formula & symmetry & system & method & remark & result \\
\hline
melt-quenched amorphous InGaZnO4 (quench rate 3 K/ps) & - & hydroxyl's O at an O vacancy holding two H (charge +2) & HSE06 ΔSCF on r²SCAN geometries & a learned potential made the glass; without the cell's charged background, about 0.2 eV higher per unit of positive charge; some sites include a lasting rearrangement of the glass & average O 1s chemical shift from the mean oxygen binding energy in the defect-free film (7 sites) 1.42 eV; O 1s binding energy minus its mean over O atoms in the defect-free film, lowest of 7 sites 0.63 eV; O 1s binding energy minus its mean over O atoms in the defect-free film, highest of 7 sites 1.97 eV \\
Si(111), with one H on each top Si atom & - & etch step (*Si)Si(OH)3 + H2O(g) → *SiH + Si(OH)4(g) (H2O breaking the last Si-Si back bond; once the site has reacted with 2 H2O), 1.15 nm² cell & HSE06-D3(BJ)//r²SCAN+rVV10 & r2SCAN+rVV10 missed its lab check on barriers & reaction barrier measured from the adsorbed initial state 1.39 eV; relative TS energy (separated reactants = 0) 0.92 eV \\
C & Fd-3m & Bi on C's site, charge +1, no free-carrier scattering & r²SCAN + T-matrix and Boltzmann transport & this method missed its lab check on dopants that give free carriers & defect concentration n_d that lowers κ_L by 10% at 300 K 1e+18 per cm³; defect concentration n_d that lowers κ_L by 50% at 300 K 1.5e+19 per cm³ \\
clean α-Al2O3(0001) surface & - & adsorbed product of the step SiMe3(NMe2) → SiMe3* + NMe2*, θ = 0.73 nm⁻² & r²SCAN on r²SCAN+rVV10 geometries & the product may have lower forms & adsorbate-induced vacuum level shift relative to the adsorbate-free surface 0.52 eV \\
fcc Au & - & vacancy-mediated Ru diffusion on the Au sublattice, path: the lowest for long-range travel & r2SCAN & - & migration energy barrier 1.09 eV \\
free-standing Hf0.5Zr0.5O2 slab (parent phase: monoclinic P21/c, orientation: (010), cation layers: 6) & - & Hf/Zr alternating plane by plane, after adsorption of 1 H2O per side per 27 Å² cell & LDA on r²SCAN+rVV10 geometries & not checked against measurements & E_form from bulk monoclinic P21/c and free molecular H2O at 0 K 158.5 meV per cation \\
O/TiN(111) (1 ML in bulk-continuation N sites, 1/3 of the O present as OH) & - & O atom (in CH3O3S, which has no bond to the surface; bonded to S; accepting an H bond from O; one of 3 alike) of reacted MeSO3H (split into CH3O3S (with no bond to the surface) and H (on O)), θ = 1.08 nm⁻² & r²SCAN ΔSCF on r²SCAN+rVV10 geometries & not checked against measurements; an idealized termination; other products may be lower; the hole is probably overscreened in this small cell & core-level O 1s binding-energy shift (relative to O bonded to S in gaseous MeSO3H, after adding the adsorbate-free surface's work function) -3.01 eV; final-state (screening) part of the O 1s shift (relative to O bonded to S in gaseous MeSO3H, after adding the adsorbate-free surface's work function) -1.70 eV \\
monoclinic HfO2 & - & F-for-O substitution next to a H interstitial (F_O–H_i), charge +1, spin 1/2, on the O site with 3 Hf at a mean 2.08 Å, about C1 symmetry, nucleus: Hf with 7 O at 2.03 to 2.29 Å, 3.53 Å from the atom with the most spin & r²SCAN on HSE06 geometries & hardly checked against measurements for such a metal; this charge is never the stable one; the orbital term is left out, and may be large; the isotropic part lacks core polarization & isotropic hyperfine coupling constant of ¹⁷⁷Hf 11.7 MHz; ¹⁷⁷Hf anisotropic hyperfine parameter b (A∥ = a + 2b) -0.40 MHz \\
a free-standing (112) film of 8 cation layers cut from tetragonal (P42/nmc) ZrO2 & - & indexed on a 3.6 × 3.6 × 5.2 Å cell, with 4 H2O taken up on each face per 37 Å² cell & r²SCAN+rVV10 & not checked against measurements; it may have no barrier to the lower form; only metastable & mean cation q_Bader (cation layer 1 from the surface, two-face average) 2.72 e; mean cation q_Bader (cation layer 2 from the surface, two-face average) 2.67 e; mean cation q_Bader (cation layer 3 from the surface, two-face average) 2.69 e; mean cation q_Bader (cation layer 4 from the surface, two-face average) 2.68 e \\
bixbyite Sc2O3 & - & vacant O site (VO), most stable configuration of each charge state & HSE06 & the supercell may bias an open shell's anisotropy; not checked against measurements & ε(+1/0) − E_VBM at ΔV/V = -1.5% (hydrostatic) 4.215 eV; ε(+1/0) − E_VBM at ΔV/V = +1.5% (hydrostatic) 4.232 eV; (+1/0) transition level above the valence band maximum under -2% biaxial (001) in-plane strain, for the lowest-energy orientation 4.132 eV; (+1/0) transition level above the valence band maximum under +2% biaxial (001) in-plane strain, for the lowest-energy orientation 4.146 eV; (+1/0) charge transition level above the VBM at -1% strain under uniaxial stress along [110], most favorable defect orientation 4.218 eV; (+1/0) charge transition level above the VBM at +1% strain under uniaxial stress along [110], most favorable defect orientation 4.218 eV \\
the product complex of the gas-phase reaction Al(CH3)3 + SiH(NH2)3 → AlH(CH3)2 + Si(CH3)(NH2)3 & - & singlet; second reactant: a molecular model of a hydride on nitride; surface modeled: silicon nitride & ωB97X-D3(BJ) & - & silicon–carbon distance for the bond that the reaction forms 1.85 Å; Si-C MBO (bond formed on reaction) 1.18 \\
H2O_ads + Cl_ads → HCl_ads + OH_ads on Mo2N(001) (β phase, Mo/N-terminated) & - & - & harmonic transition-state theory on RPBE//rev-vdW-DF2 & - & log10(k_rev/s⁻¹) at 300 °C, per site at unit coverages 13.1 \\
conversion of surface-bound cyclo[CCHCHCH(O)CHCH] to cyclo[CCCHCH(O)CHCH] by O adatoms, with OH* as co-product, on Mo(110) & - & - & rev-vdW-DF2 & - & d(C–H) at the transition state for the bond being cleaved 1.58 Å; H···O distance in the TS geometry (bond making) 1.21 Å; TS imaginary mode frequency with a frozen slab (absolute value) 1474 1/cm; net adsorbate charge at the transition state from Bader analysis -2.80 e; ZPE(TS) − ZPE(reactant state) -0.12 eV \\
cyclo[CH2CH2CH2CHCH] adsorbed on N-terminated ε-TaN(10-11) & - & - & r²SCAN+rVV10//rev-vdW-DF2 & the same calculation in rev-vdW-DF2 missed its lab check & adsorption energy ΔE_ads (exothermic negative) -2.34 eV; ΔE_f [CH4(g)/H2(g) reference] 3.08 eV \\
3C-SiC & - & As-for-Si substitution (AsSi), dopant-favourable growth limit, (Δμ_As, Δμ_Si) = (0, -0.59) eV with respect to the elements & r²SCAN with HSE06 band edges + a hydrogenic model with r²SCAN's band mass & not checked against measurements & ΔE_f(q = 0) with the Fermi energy at the VBM 2.25 eV \\
gaseous tetrakis(diethylamido)titanium (Ti(NEt2)4) & - & C atom (bonded to 3 H and C; one of 8 alike), isolated molecular species & r²SCAN ΔSCF on r²SCAN+rVV10 geometries & - & C 1s photoelectron peak position on a vacuum-referenced binding-energy scale calibrated with one experimental line 289.94 eV; carbon 1s core-electron binding energy shift (ΔCEBE) from C bonded to 4 H in gaseous CH4 -0.90 eV; initial-state component of the C 1s binding energy shift with respect to C coordinated by 4 H atoms in gaseous CH4 0.10 eV; final-state contribution to the C 1s core-level shift relative to C bonded to 4 H in gas-phase CH4 -1.00 eV \\
gas-phase reaction IrF2 → IrF + F & - & - & PBE0-D3(BJ) & not checked against measurements; spin-orbit coupling is treated only roughly & BDE_298 486.2 kJ/mol; ΔS of reaction at T = 298 K and p = 1 bar 130 J/(mol K) \\
TaAs & I41md & free-standing 0.45 nm thick (112) film, 4 atomic layers, unlike faces with the top one Ta-terminated, 300 K, current along [1-10] & r2SCAN & not checked against measurements; gapped, so only thermal carriers conduct and the value is very unsure & ballistic conductance per unit width G/W 0.0397 G₀/nm; ballistic conductance per unit area 0.0068 ×10¹⁵ S/m²; bulk-normalized ballistic conductance per area 0.156; relative conductivity σ/σ_bulk (constant-τ approximation, same τ for both) 0.0563 \\
the reactant complex of the gas-phase reaction WCl5 + HOSiH2OSiH2OH → W(OSiH2OSiH2OH)Cl4 + HCl & - & doublet; second reactant: a molecular model of a pair of neighbouring silanols; surface modeled: silica & ωB97M-V//ωB97X-D3(BJ) & not checked against measurements; strong spin-orbit coupling is left out & ΔH(298 K) relative to separated reactants -85.9 kJ/mol \\
Ca-Ti co-doped wurtzite GaN with 16.7% Ca and 16.7% Ti on the cation sites & - & zero stress, single Ga32Ca8Ti8N48 SQS, homogeneous polarization switching via the nonpolar h-BN-like phase & r²SCAN+rVV10 & not checked against measurements & energy barrier for polarization reversal 270.3 meV per formula unit; ΔE between final and initial polarization states, E_final − E_initial, with dopants kept on their original sites 0.4 meV per formula unit; P_s = ΔP/2 along the c axis 120.6 μC/cm2 \\
CuAu-ordered GaAlAs2 & P-4m2 & C on Ga's site, an ordered alloy & HSE06 & this method missed its lab check on levels & zero-phonon line (ZPL) for hole capture at q = 0 1.27 eV; relaxation energy for hole capture in charge state 0 0.18 eV; mean phonon energy E_ph for capture of a hole by the 0 charge state 31 meV; lower bound on the Huang–Rhys factor S for hole capture in charge state 0 5.9; classical activation barrier to radiationless hole capture at a centre of charge 0 1.64 eV; luminescence peak if a centre of charge 0 captures a hole radiatively 1.09 eV \\
gas-phase reaction HCOOH → CO2 + H2 & - & - & optB88-vdW//PBE0-D3(BJ) & the same calculation in ωB97M-V missed its lab check on main-group barriers & ΔH‡(298 K), single step 254.3 kJ/mol \\
single Pt atom on defective monolayer h-BN (free-standing, single N vacancy) & - & adsorbed state reached from the upper face, periodic substrate layer of 71 atoms & r²SCAN+rVV10 & - & ε_HOMO relative to E_vac on the atom's side -3.81 eV; ε_LUMO relative to E_vac on the atom's side -2.43 eV \\
vacancy-compensated Ca-substituted B1-GaN (dopant cation fraction 6.25%, 2.08% of N sites empty) & - & zero stress, one Ga45Ca3N47 special quasirandom structure (SQS) & LDA & the same calculation in r2SCAN+rVV10 missed its lab check & relative energy with respect to the wurtzite phase 692.5 meV per formula unit \\
the aqueous oxidation of the Si-C bond of Si(OSiH3)3-CH3 (a cluster model of a low-k organosilicate) by peracetic acid & - & 3 further explicit waters, etchant at 1 mol/L, multistep oxidation & ωB97M-V/C-PCM//B3LYP-D4 & this method missed its lab check; in ωB97M-V/SMD it lies below a neighboring minimum, so is no barrier from that side & Gibbs energy change at 25 °C on going from the separated reactants to transition state 1 (Si-O formation accompanied by 3 H transfers) 101.8 kJ/mol \\
CaZrO3 in its perovskite form & - & Pnma phase, no external stress, a ≤ b ≤ c in pseudocubic notation & LDA & this method missed its lab check & a 3.948 Å; lattice constant b 3.959 Å; lattice constant c 3.959 Å; volume per formula unit 61.83 Å³ \\
amorphous In-Ga-O with In:Ga = 3:1 & - & O atom (bonded to 4 In; to 3 In and 1 Ga without the defect; 3.07 Å from the defect) at an O vacancy holding one H (charge -1; as H on metal; the missing O was bonded to 4 In; nearest metals Ga at 1.6 Å, In at 2.2 Å, In at 2.3 Å, In at 2.6 Å and In at 3.7 Å) & r2SCAN & such values missed their lab check; a learned potential made the glass; it may ionize in a larger cell; metals trap two of the electrons, and in HSE06 such forms are almost never as stable as charge +1; the sign means little, as η is near 1 & ¹⁷O quadrupole coupling constant (C_Q) -2.93 MHz; quadrupolar asymmetry parameter η_Q 0.99 \\
amorphous In-Ga-Zn-O (In:Ga:Zn = 1:4:1) & - & O atom (bonded to 1 In and 2 Ga at 1.81 to 2.22 Å), defect-free, melt-quenched sample 2 & HSE06 on r²SCAN geometries & such values missed their lab check; a learned potential made the glass & ¹⁷O quadrupole coupling constant (C_Q) 4.70 MHz \\
180° domain wall on (100) in ferroelectric orthorhombic Pca2_1 HfO2 with Sc substituted for Hf at the wall & - & with the tetragonal pattern reversed and the polar layers in register, charge -1, defect at (0, 0, 0) of the non-polar parent's cell, one defect per 51 Å² of wall & r²SCAN+rVV10 & not checked against measurements; uncorrected for its images' field, which can attract the wall & E_bind (defect–wall, positive when attractive) 0.074 eV; absolute energy difference between the two domains 0.000 eV \\
gaseous TiCpCl3 & - & name: trichloro(cyclopentadienyl)titanium & ωB97M-V without VV10//ωB97X-D3(BJ) & not checked against measurements & average static electronic dipole polarizability 19.3 Å³ \\
amorphous form of Ga2O3 & - & O atom (bonded to 3 Ga at 1.84 to 1.98 Å), defect-free, melt-quenched sample 2 & LAK on r²SCAN geometries & such values missed their lab check; a learned potential made the glass & ¹⁷O quadrupole coupling constant (C_Q) 4.90 MHz \\
the third transition state in the aqueous cleavage of the Si-Ge bond of SiH(GeH3)2-GeH3 (a cluster model of SiGe) by F⁻ & - & 3 further explicit waters, etchant at 1 mol/L, associative path; at this point: Si-O forms and H transfer & B3LYP-D4/C-PCM & - & Si–Ge_LG distance (LG: leaving group) 4.208 Å; magnitude of the unstable-mode frequency 1287 1/cm; Si···O distance for the bond being formed 1.945 Å; ∠(incoming group···central atom–leaving group) 44 ° \\